First-principles data

1. ZnSb₂ (Pa3̄): MACE-MPA-0 (machine-learned potential) lowest zone-center optical phonon frequency (negative if imaginary) 10.62 1/cm
2. InAlPSb (R3m), (0001) plane strained biaxially by +2%, remaining dimensions unchanged: PBEsol lowest zone-center optical phonon frequency (negative if imaginary) 51.30 1/cm
3. anti-ReO3 cuprous nitride: r2SCAN lowest zone-center optical phonon frequency (negative if imaginary) 94.83 1/cm
4. AgCoO₂ (silver cobaltite) (P4/mmm): MACE-MPA-0 (machine-learned potential) (remark: not the ground state; doubtful: it relaxed to a cell whose proportions differ from the given one's by over 8%) lowest zone-center optical phonon frequency (negative if imaginary) 63.72 1/cm
5. Ta₃Mo (P4/mmm): EAM (force field) lowest zone-center optical phonon frequency (negative if imaginary) 86.67 1/cm
6. Rb₂AgI₃ (P3̄m1): MACE-MPA-0 (machine-learned potential) lowest zone-center optical phonon frequency (negative if imaginary) 15.54 1/cm
7. Mg₃Si₂GeP₆ (P31m): MACE-MPA-0 (machine-learned potential) lowest zone-center optical phonon frequency (negative if imaginary) 81.76 1/cm
8. fluorite-type cobalt disilicide, (001) plane strained biaxially by -4.5%, remaining dimensions unchanged: GFN1-xTB (tight binding) lowest zone-center optical phonon frequency (negative if imaginary) 366.6 1/cm
9. Li₂PbIn (P4/mmm): PET-OMAD-S (machine-learned potential) lowest zone-center optical phonon frequency (negative if imaginary) -33.75 1/cm
10. Ta4NbMoC2N4 (P3m1): MACE-MPA-0 (machine-learned potential) lowest zone-center optical phonon frequency (negative if imaginary) 39.91 1/cm
11. antiperovskite Ca₃PbO (Pm3̄m): PBE lowest zone-center optical phonon frequency (negative if imaginary) 87.57 1/cm
12. In₂GaPAs₂ (P4̄m2): PBEsol lowest zone-center optical phonon frequency (negative if imaginary) 40.29 1/cm
13. KYF₄ (potassium yttrium tetrafluoride) (R3̄m), +3% shear deformation between [0001] and [11̄00]: PBE lowest zone-center optical phonon frequency (negative if imaginary) 84.60 1/cm
14. antifluorite dimagnesium stannide: PBE+D3 lowest zone-center optical phonon frequency (negative if imaginary) 191.5 1/cm
15. zinc-blende GaAs (F-43m), +2.25% shear strain between [110] and [001]: PBEsol lowest zone-center optical phonon frequency (negative if imaginary) 264.6 1/cm
16. Li₂VNbO₆ (R3): PET-OMAD-S (machine-learned potential) lowest zone-center optical phonon frequency (negative if imaginary) 155.8 1/cm